First-principles data

* hydroxylated (001) face of monoclinic-phase HfO2 bearing 7.6 bridging OH groups per square nanometer, F atom (bonded to C; F-C 1.32 Å; one of 2 alike) of intact adsorbed hexafluoroacetylacetone (enol), adsorbed at a surface density of 0.95 × 10¹⁴ per cm²: PBEsol ΔSCF on r²SCAN+rVV10 geometries (remark: not checked against measurements; at best metastable, as a reacted form is lower) core-level F 1s binding-energy shift (relative to F bonded to C in gaseous Hhfac, F-C 1.35 Å) -0.80 eV
* silicon, Ga_Si–Ga_Si, M_tot = 1 μ_B at q = -1, M_tot = 0 μ_B at q = -2: HISS + one-dimensional multiphonon theory with HSE06 coupling (remark: the pair isn't bound at some charges; from an extrapolated curve; other routes probably dominate; such values missed their lab check badly, and real capture can be far faster) direct non-radiative multiphonon capture cross-section for holes at 300 K, defect initially in charge state -2 4.1e-24 cm²
* Ge dangling bond back-bonded to three Ge atoms, plus added OH, near the HfO2/Ge(001) interface, 0.6 Å from the bottom HfO2/Ge(001) interface (interface 2), on the Ge side: HSE06 hybrid DFT (remark: one site in one model; the passivant also bonds to other atoms) net spin magnetic moment in charge state -1 1 μ_B, highest Hirshfeld atomic spin density, on Ge, q = -1 0.26 μ_B
* reaction AlI3* → AlI2* + I* on Al-terminated θ-CuAl2(001) precovered with 1.1 iPr-amd per nm², 1.83 nm² cell, iPr-amd: N,N'-diisopropylacetamidinate: rev-vdW-DF2 (remark: this method missed its lab check on clean surfaces' barriers; the surface itself rearranges; the layer rearranges into a higher form than its reference, and a lower one may exist) barrier height from the adsorbed reactant to the transition state 0.24 eV, Ea,app (from the gas-phase reactant) -2.17 eV
* amorphous In-Ga oxide (In:Ga = 1:2), O atom (neighbours Ga at 1.87 Å (which has 5 O), Ga at 1.88 Å (4 O), In at 2.14 Å (6 O)), defect-free, quenched sample 2, 1 eV broadening, energy scale calibrated to ZnO's measured peak: r²SCAN with a full core hole (remark: such values missed their lab check; a learned potential made the glass) O K-edge onset energy (σ = 0.25 Mb) 532.73 eV, O K-edge XAS centroid (528–548 eV) 538.40 eV, O K-edge XANES peak energy (peak 1 of 3) 534.2 eV, position of the 2nd of 3 oxygen K-edge absorption peaks 537.2 eV, O K-edge photoabsorption peak location (no. 3 of 3) 542.8 eV
* Hf in place of Zn at the 180° domain wall on (21-30) in wurtzite ZnO, an IDB* with a kink every 2½ cells, whose step moves those kinks, charge +2, one defect per 89 Å² of wall: LDA on r²SCAN+rVV10 geometries (remark: not checked against measurements; uncorrected for its images' field, which can attract the wall) Eb to the domain wall (positive if attractive) 0.306 eV, abs(E_domain 1 − E_domain 2) of the defect 0.001 eV
* pristine GaN(10-10), C atom (in C2H5Al; bonded to 2 H, C and Al) of reacted AlEt3 (split into C2H5Al (on Ga and N) and 2 × C2H5 (on Ga)), adsorbed at a surface density of 1.01 × 10¹⁴ per cm²: r²SCAN ΔSCF on r²SCAN+rVV10 geometries (remark: its lab check passed, but had no case like this; other products may be lower) C 1s core-level binding energy (CLBE, from the surface's pre-adsorption vacuum level, aligned to one measured peak) 289.27 eV
* germanium, point defect Pt_Ge, at the measured lattice, charge +1, spin 1/2, about C3v symmetry, nucleus: Pt with 4 Ge at 2.41 Å, part of the defect and with the most spin: HSE06 hybrid DFT (remark: sensitive to the k-mesh) local spin population from Voronoi analysis 0.237 electrons, s-orbital spin population in the atom's PAW sphere -0.001 electrons, p contribution to the site's PAW-sphere spin magnetisation 0.023 electrons, Nd↑ − Nd↓ in the atom's PAW sphere 0.089 electrons
* ferroelectric Pca2_1 HfO2(001) film sandwiched between Ti-terminated TiN(111) electrodes under short-circuit conditions, 8 cation planes thick, rock-salt TiN strained to fit the film, abrupt single-domain model, polarization counted from cubic fluorite, with 1/2 O added for each outermost cation at its top interface, polarized toward the top interface: RPBE on r²SCAN+rVV10 geometries (remark: not checked against measurements) top-interface CBO shift from the stoichiometric-interface value -0.35 eV
* individual Y atom on the (111) surface of Ir: r²SCAN+rVV10 shortest adatom–Ir bond length at the global-minimum site 2.67 Å, adatom height at the lowest-energy site, relative to the outermost atom of the clean surface 2.15 Å, net Bader charge at the lowest-energy adsorption site 1.59 e, absolute Hirshfeld spin moment of the adatom at its most stable site 0.00 μ_B, hcp-site energy referenced to the fcc site -0.176 eV
* reaction Rh(EtCp)(cod)* + H* → Rh(cod)* + EtCpH* on Rh(100), EtCpH: 1-ethylcyclopentadiene, cod: 1,5-cyclooctadiene: harmonic transition-state theory on optB88-vdW//rev-vdW-DF2 (remark: the same calculation in rev-vdW-DF2 missed its lab check on barriers; the program warned about an electronic state; only an estimate, as no saddle converged) log10 kb (s⁻¹ per site, unit coverages) at 300 °C -9.9
* amorphous indium gallium zinc oxide with an atomic ratio of In:Ga:Zn = 1:4:1, O atom (bonded to 3 Ga; 3.19 Å from the defect) at an O vacancy holding two H (charge 0; as two H on metals; the missing O was bonded to 3 Ga and 1 Zn; nearest metals Ga at 1.7 Å, Ga at 2.0 Å, Ga at 2.4 Å, Zn at 2.7 Å and Ga at 3.5 Å): r2SCAN meta-GGA (remark: such values missed their lab check; a learned potential made the glass) C_Q(¹⁷O) 5.94 MHz, ηQ 0.18
* isolated Pt adatom on Ta(110) under 1.5% biaxial compressive strain: r²SCAN+rVV10 (remark: not checked against measurements) Ed (hopping, easiest direction) 0.643 eV
* SiH2N(CH3)2–H bond-breaking step SiH3N(CH3)2* → SiH2N(CH3)2* + H* on Si-terminated t-MoSi2(112) with 4.0 N(CH3)2 nm⁻² preadsorbed, periodic surface cell of 1.24 square nanometres: harmonic transition-state theory on optB88-vdW//rev-vdW-DF2 (remark: the same calculation in rev-vdW-DF2 missed its lab check on clean surfaces' barriers; the surface itself rearranges; may be too fast, as any rise to the separated fragments isn't counted) log10 of the forward rate coefficient in s⁻¹ at 200 °C -2.5, log10 of the forward rate coefficient in s⁻¹ at 300 °C -0.1, log10 of the forward rate coefficient in s⁻¹ at 400 °C 1.5, log10 γ (reaction probability per gas-phase collision with the surface, no blocking by the layer, 300 °C) -12.2
* reaction ZrI* + H* → Zr* + HI* on Al-terminated D023-ZrAl3(110): rev-vdW-DF2 (remark: this method puts whole depositions too far uphill) reaction energy with each species adsorbed separately 2.49 eV
* sapphire (alumina), C_O–Cu_i, charge 0, spin 1/2, about C1 symmetry, nucleus: O with 4 Al at 1.88 to 2.12 Å and 1 Cu at 2.06 Å, 2.06 Å from the atom with the most spin: HSE06 hybrid DFT p contribution to the site's PAW-sphere spin magnetisation 0.037 electrons
* HZO in Pc, N_O–Sc_Hf, polar orthorhombic phase, Hf and Zr in alternate (001) planes, charge +1, spin 1/2, on the O site with 2 Hf and 1 Zr at a mean 2.11 Å, about C1 symmetry, nucleus: O with 2 Zr at 2.04 to 2.15 Å and 1 Hf at 2.09 Å, 2.58 Å from the atom with the most spin: PBEsol on HSE06 geometries Fermi contact hyperfine coupling a_iso of ¹⁷O -7.93 MHz, anisotropic ¹⁷O hyperfine coupling constant b (A∥ = a + 2b) -6.24 MHz, ¹⁷O CQ 1.41 MHz, local spin population from Voronoi analysis 0.040 electrons
* amorphous indium gallium zinc oxide with an atomic ratio of In:Ga:Zn = 5:1:3, O atom (bonded to 3 In and 1 Zn; 4.00 Å from the defect) at an O vacancy holding one H (charge -1; as H on metal; the missing O was bonded to 4 In; nearest metals In at 1.8 Å, In at 1.9 Å, In at 2.1 Å, In at 2.8 Å and Ga at 3.7 Å): r2SCAN meta-GGA (remark: such values missed their lab check; a learned potential made the glass; it may ionize in a larger cell; metals trap two of the electrons, and in HSE06 such forms are almost never as stable as charge +1) C_Q(¹⁷O) 2.22 MHz, ηQ 0.63
* product complex for the gas-phase ligand-exchange reaction NiCl2 + Al(C2H5)3 → Ni(C2H5)Cl + Al(C2H5)2Cl, triplet multiplicity: ωB97M-V//ωB97X-D3(BJ) (remark: not checked against measurements) enthalpy relative to the separated reactants at 298 K -170.6 kJ mol⁻¹
* [WO2(C2H4NO2)(OH)2]− in water, distorted octahedral, singlet, ligand bound by 1 O on N and 1 carbonyl O, protonated at amide N; ligand, in any protonation state: acetohydroxamate: ωB97M-V/SMD//B3LYP-D4 with no outer waters Wiberg bond order from W to the ligand's O on N 0.41, WBI(W–O), ligand carbonyl 0.25, min. WBI(W=O) 1.57, largest W=O Wiberg bond index 1.60, W–OH Wiberg bond index (min) 0.68, WBI_max(W–OH) 0.69
* a-Si3N4 with coverages of 4.3 nm⁻² for F and 4.3 nm⁻² for NH, etch step (*N)SiF3 + CH3F(g) → *N(CH3) + SiF4(g) (CH3F breaking the last Si-N back bond; once the site has reacted with 2 HF), at the Si atom initially coordinated to three F at 1.57, 1.58 and 1.58 Å and one N at 1.67 Å, breaking the 1.67 Å bond, 1.16 nm² supercell: r²SCAN+rVV10 (remark: its edge-sharing tetrahedra may be unusually reactive; one patch of a glass that a learned potential made; one site of one small amorphous model; the surface is metastable, as it has a lower form) highest occupied orbital energy ε_HOMO of the slab relative to E_vac (post-step, any volatile product removed) -5.73 eV, lowest unoccupied eigenvalue of the reacted slab, referenced to the vacuum level, with no gas-phase products present -1.53 eV, change in outward dipole moment per cell after the reaction step and removal of any gaseous product, relative to the surface before the step 0.30 e Å
* (101) face of α-cristobalite (SiO2) bearing 4.9 single silanols (≡Si–OH) per square nanometre, reaction O-SiH2(SiH3)* + H2O → O-SiH2(OH)* + SiH4 (co-reactant's ligand exchange; following O-H* + Si3H8 → O-SiH2(SiH3)* + SiH4; the grafted Si is bonded to one O of the surface), computational cell spanning 1.63 nm^2: HSE06-D3(BJ)//r²SCAN+rVV10 with a CCSD(T) cluster correction (remark: not checked against measurements) E_ads before reaction (negative = bound) -0.70 eV, ΔE from infinitely separated reactants to infinitely separated products -1.46 eV, energy change on going from infinitely separated reactants to surface-bound products, before any desorb -1.75 eV, energy required to desorb the gaseous product 0.29 eV
* Nb diffusion along the Σ7 (21-30)[0001] symmetric tilt grain boundary in hcp Ru: RPBE (remark: the same calculation in r2SCAN missed its lab check) Nb–V pair migration energy along [0001] (Ru sites) 2.17 eV, Nb–V pair migration energy along [4-510] (Ru sites) 2.68 eV
* HN(CH3)2 adsorbed on Al-terminated γ-TiAl(110) precovered with 8.8 C per nm², 1.37 nm² cell: rev-vdW-DF2 (remark: the surface itself rearranges; the layer rearranges into a lower form than its reference; the layer has a lower arrangement that the search missed; may include a further rebuilding of the surface; the layer is metastable) shortest adsorbate-to-substrate N–Al bond distance 1.98 Å, intra-adsorbate C–N bond length 1.49 Å
* 4-layer stack of WSi2N4 in AbBcBbA CaAbAaC AbBcBbA BcCaCcB stacking, stacking listed bottom to top, anions in uppercase: rev-vdW-DF2 with spin-orbit coupling (remark: not checked against measurements) projected weight of the lowest-energy conduction band state on layer 1 from the bottom 0.00 %, projected weight of the lowest-energy conduction band state on layer 2 from the bottom 0.00 %, projected weight of the lowest-energy conduction band state on layer 3 from the bottom 0.00 %, projected weight of the lowest-energy conduction band state on layer 4 from the bottom 100 %
* polar orthorhombic (Pca21) Hf0.5Zr0.5O2 with Si on 3.12% of the cation sites and Ce on 3.12% of the cation sites, stress-free, one quasi-random Hf15Zr15SiCeO64 cell: DFT-LDA (remark: not checked against measurements) lattice constant a 5.198 Å, b 4.994 Å, cell parameter c 5.024 Å
* a-InGaO (In:Ga = 3:1), In atom (bonded to 6 O; to 7 O without the defect; 2.74 Å from the defect) at an O vacancy (charge 0; the missing O was bonded to 4 In; nearest metals In at 1.7 Å, In at 2.3 Å, In at 2.6 Å, In at 2.7 Å and Ga at 2.9 Å): r2SCAN meta-GGA (remark: not checked against measurements; a learned potential made the glass; it may ionize in a larger cell; with the core hole its sign may differ) ΔEB(In 1s, initial state) with respect to the pristine-film In average -0.07 eV, In 1s binding energy shift without final-state effects, relative to the same atom in the absence of the defect -0.20 eV
* deposition of Ti5Si4(s) from 5 Ti(N(CH3)2)4(g) and 4 SiCl4(g) with release of 20 CH3NCH2(g), 2 H2(g) and 16 HCl(g): optB88-vdW//rev-vdW-DF2 (remark: this method missed its lab check, putting depositions too far uphill) E_elec(products) − E_elec(reactants) 39.35 eV, Gibbs free energy of reaction at 200 °C and 1 bar partial pressure of each gas 15.94 eV, Gibbs free energy of reaction at 300 °C and 1 bar partial pressure of each gas 11.76 eV, Gibbs free energy of reaction at 400 °C and 1 bar partial pressure of each gas 7.56 eV
* gallium arsenide, point defect Ta_Ga, charge +1, spin 1/2, about D2d symmetry, nucleus: As with 4 Ga at 2.45 to 2.46 Å, 4.73 Å from the atom with the most spin, mean of 4 alike: DD-PBE0 on HSE06 geometries arsenic-75 quadrupolar coupling constant CQ -3.90 MHz, local spin population from Voronoi analysis 0.004 electrons
* Nb diffusion along the coincidence interface of Mo(110) with Ti-terminated TiN(111), matched at 14:13 surface cells, rotated by 0.8°, TiN strained by 0.2% and -2.7%: RPBE (remark: the same calculation in r2SCAN missed its lab check; an idealized interface) total activation energy for diffusion along [-111] 3.89 eV, total activation energy for diffusion along [1-12] 3.89 eV, activation energy in the easiest direction minus the bulk value -0.10 eV, effective boundary activation energy with segregation, Qgb + E_seg, minus the bulk activation energy (lowest-Q direction) -0.03 eV
* hydroxylated hexagonal La2O3(0001), with 10.0 OH per nm², C atom (in C2H5Zn; bonded to 2 H, C and Zn) of the adsorbed product of the step O-H* + ZnEt2 → O-ZnEt* + C2H6, coverage 0.83 per nm²: r²SCAN on r²SCAN+rVV10 geometries (remark: one of several forms of this termination; the surface is metastable, as it has a lower form; the product may have lower forms; a little less sure, as it converged slowly) Bader charge of C with the core hole (hole charge included) -1.10 e, adsorbate's uptake of Bader electrons in response to core ionisation (overstates the charge transfer) 0.17
* gaseous Cu(nacnac)(C2H4), name: (N,N'-dimethyl-2,4-pentanediiminato)(ethylene)copper: binary-encounter-Bethe (BEB) theory on G0W0 levels//ωB97X-D3(BJ) (remark: not checked against measurements) total electron-impact ionization cross section at 8 eV 0.354 Å², total electron-impact ionization cross section at 10 eV 1.24 Å², total electron-impact ionization cross section at 12 eV 2.48 Å², total electron-impact ionization cross section at 15 eV 5.37 Å², total electron-impact ionization cross section at 20 eV 12.0 Å², total electron-impact ionization cross section at 30 eV 22.0 Å²